Computed values

PBE predicts that ordered Mg<sub>0.5</sub>Zn<sub>0.5</sub>Sn<sub>0.75</sub>Ge<sub>0.25</sub>O<sub>3</sub> in R3 has an energy of mixing ΔE<sub>mix</sub> (reference states: MgZnSn<sub>2</sub>O<sub>6</sub> and MgZnGe<sub>2</sub>O<sub>6</sub>, both in space group R3) of 14.52 meV per atom.
PBEsol predicts that ordered Mg<sub>0.5</sub>Zn<sub>0.5</sub>Sn<sub>0.5</sub>Ge<sub>0.5</sub>O<sub>3</sub> in R3 (remark: doubtful: it includes the strain energy of another functional's geometry) has an energy of mixing ΔE<sub>mix</sub> (reference states: MgZnSn<sub>2</sub>O<sub>6</sub> and MgZnGe<sub>2</sub>O<sub>6</sub>, both in space group R3) of 12.78 meV per atom.